First-principles data

At the DFT (r2SCAN) level, the Mg4Ca3 (110) surface in No. 139 (7.9 Å film) shows a surface energy per unit area of 0.59 J/m².
According to r2SCAN+D3(BJ), the (10-10) surface of Hf2AlC MAX phase in P63/mmc (14.0 Å film) (remark: doubtful: it includes the strain energy of another functional's geometry) has a surface energy per unit area of 2.84 J/m².
At the DFT (PBEsol) level, the GaCuPdBa (11-20) surface in No. 160 (8.7 Å film) shows a surface energy per unit area of 0.91 J/m².
According to hybrid DFT (HSE06), the (010) surface of AuAsTe in Cm (4.0 Å film) (remark: doubtful: it includes the strain energy of another functional's geometry) has a surface energy per unit area of 0.23 J/m².
According to MACE-MPA-0 (machine-learned potential), the InPt3Rh (001) surface in No. 63 (5.9 Å film) has a surface energy per unit area of 1.67 J/m².
At the DFT (r2SCAN) level, the Ni2IrSb6 (10-11) surface in No. 162 (11.3 Å film) shows a surface energy per unit area of 0.91 J/m².
At the DFT (r2SCAN) level, the (110) surface of Zr4NO in I41md (5.4 Å film) (remark: doubtful: it includes the strain energy of another functional's geometry) shows a surface energy per unit area of 2.34 J/m².
At the HISS level, the InTi2N MAX phase (10-10) surface (10.6 Å film) (remark: doubtful: it includes the strain energy of another functional's geometry) shows a surface energy per unit area of 2.39 J/m².
According to PET-MAD-S 1.6 (machine-learned potential), the MgC2 (110) surface in No. 136 (8.3 Å film) has a surface energy per unit area of 0.83 J/m².
According to PET-OMat-S (machine-learned potential), the NiPd2Te4 (001) surface in No. 12 (11.6 Å film) has a surface energy per unit area of 0.69 J/m².
According to DFT (r2SCAN), the ZnAu4Ge (010) surface in No. 70 (11.3 Å film) (remark: doubtful: it includes the strain energy of another functional's geometry) has a surface energy per unit area of 0.85 J/m².
According to vdW-DF3-opt1, the TcP3 (010) surface in No. 62 (7.7 Å film) (remark: doubtful: it includes the strain energy of another functional's geometry) has a surface energy per unit area of 1.77 J/m².
At the DFT (r2SCAN) level, the Pd3Pt5 (110) surface in No. 123 (9.8 Å film) shows a surface energy per unit area of 1.97 J/m².
At the DFT (r2SCAN) level, the CaRb2Br4 (010) surface in No. 12 (10.8 Å film) shows a surface energy per unit area of 0.30 J/m².
According to HISS, the ordered In0.25Ga0.75P0.75As0.25 (11-20) surface in No. 160 (9.9 Å film) (remark: doubtful: it includes the strain energy of another functional's geometry) has a surface energy per unit area of 0.74 J/m².
At the hybrid DFT (HSE06) level, the (001) surface of NbMo2 in I4/mmm (14.3 Å film) (remark: doubtful: it includes the strain energy of another functional's geometry) shows a surface energy per unit area of 4.21 J/m².
According to r2SCAN+SOC, the Pd2PtMg3 (110) surface in No. 123 (12.7 Å film) has a surface energy per unit area of 1.39 J/m².
According to WC, the (100) surface of CaZn3Ga in I4mm (8.3 Å film) (remark: doubtful: it includes the strain energy of another functional's geometry) has a surface energy per unit area of 1.01 J/m².
At the r2SCAN+rVV10 level, the Ni3Pt2Co (10-10) surface in No. 164 (9.1 Å film) (remark: doubtful: it includes the strain energy of another functional's geometry) shows a surface energy per unit area of 2.30 J/m².
According to DFT (PBEsol), the InSc2N3 (100) surface in No. 129 (9.6 Å film) has a surface energy per unit area of 2.38 J/m².
At the rev-vdW-DF2 level, the Nb2Ta (001) surface in No. 139 (4.9 Å film) (remark: doubtful: it includes the strain energy of another functional's geometry) shows a surface energy per unit area of 2.50 J/m².
According to rev-vdW-DF2, the SnRh3 (111) surface in No. 221 (6.8 Å film) (remark: doubtful: it includes the strain energy of another functional's geometry) has a surface energy per unit area of 1.61 J/m².
At the DFT (r2SCAN) level, the PdF3 (10-10) surface in No. 150 (6.3 Å film) shows a surface energy per unit area of 0.39 J/m².
At the DFT (r2SCAN) level, the K3Cl2I (11-20) surface in No. 164 (6.9 Å film) shows a surface energy per unit area of 0.25 J/m².
Experiment gives CdO (Fm-3m) a mean surface energy of 0.5 J/m² (rough surface enthalpy from heat of dissolution of powder, heat of solution calorimetry). According to DFT (LDA), the CdO (111) surface in No. 223 (5.4 Å film) (remark: doubtful: it includes the strain energy of another functional's geometry) has a surface energy per unit area of 0.69 J/m².
At the DFT (PBEsol) level, the RuSr2H6 (110) surface in No. 225 (10.6 Å film) shows a surface energy per unit area of 0.76 J/m².
According to hybrid DFT (HSE06), the (100) surface of LaFe2PN in Cmcm (5.6 Å film) (remark: doubtful: it includes the strain energy of another functional's geometry) has a surface energy per unit area of 1.61 J/m².
At the DFT (r2SCAN) level, the ZnLiKTe2 (100) surface in No. 12 (6.0 Å film) shows a surface energy per unit area of 0.29 J/m².
At the HSE12s level, the AlRu6Ti5 (001) surface in No. 71 (19.3 Å film) (remark: doubtful: it includes the strain energy of another functional's geometry) shows a surface energy per unit area of 3.24 J/m².
According to r2SCAN+SOC, the Pd5Pt (100) surface in No. 12 (6.7 Å film) (remark: doubtful: it includes the strain energy of another functional's geometry) has a surface energy per unit area of 1.60 J/m².
According to PET-OMat-S (machine-learned potential), the AlNiPt2Co2 (110) surface in No. 99 (7.6 Å film) has a surface energy per unit area of 2.00 J/m².
At the AM05 level, the Au2Ti2C (10-11) surface in No. 166 (10.5 Å film) (remark: doubtful: it includes the strain energy of another functional's geometry) shows a surface energy per unit area of 1.93 J/m².